K5AuAs2 (space group P6_3/mmc, #194), ε_biax = +1.6% in the (10-10) plane / HSE06@PBE / computed electronic band gap 0.9 eV
CsRbBr8 (space group Pc, #7) / DFT-PBEsol / computed electronic band gap 2.0 eV
Sn2GeSi (space group R3m, #160), at 1 gigapascals / DFT-PBEsol / computed electronic band gap 0.0 eV
ZrHfTi2O8 (space group P-1) / DFT-PBE / computed electronic band gap 2.1 eV
CoPt (space group R-3m), at 4 GPa / WC / computed electronic band gap 0.0 eV [experimental value: CoPt (phase not stated) at ambient pressure: band gap 0 eV (metallic, no gap)]
CoNiCu2 (space group Imm2), +3% uniaxial strain along [001] / DFT-PBEsol / computed electronic band gap 0.0 eV
rhombohedral perovskite KNbO3 / GW (G0W0@PBE) / computed electronic band gap 3.7 eV
hafnon (HfSiO4), uniaxial [100] strain of +2.4% / DFT-PBE / computed electronic band gap 5.2 eV [experimental value: unstrained HfSiO4 (amorphous): band gap 6.0 eV]
Cu2BiSb (space group P-6m2) / revPBE / computed electronic band gap 0.0 eV
HfCl4 (space group P2/c, #13), uniaxial [100] strain of +2% / GLLB-SC / computed electronic band gap 6.3 eV
Si6GeC5 (space group P31m, #157) / HSE06@PBE (remark: doubtful: the k-points may have missed a band edge, or a crossing of bands) / computed electronic band gap 2.3 eV
HgTe (space group P3_221, #154) / PBE0@PBE / computed electronic band gap 1.7 eV [experimental value: HgTe (phase not stated): band gap 0.0 eV (zero-gap material)]